DFT results

compound & symmetry & system & functional & theoretical energy gap [eV] \\
\hline
YSc4AlN6 & #164 & - & r2SCAN0 & 2.0 \\
WAg2Cu & P4/mmm & - & HSE06 & 0.0 \\
CdHgS2 & #26 & - & PBEsol & 0.3 \\
ScZrSnN & P63mc & on the lattice of ScTiSnN & optB88-vdW & 0.0 \\
Cs3RbCu2P2 & #6 & -3.6% biaxial strain in the (100) plane & DD-RSH-CAM & 2.1 \\
Al2AsSb & Pmn21 & at 4.5 GPa & DSH & 1.4 \\
BeCd2S2Se & #119 & - & PBE0 & 3.0 \\
W2S3Se & #6 & - & HSE06+D3 & 1.6 \\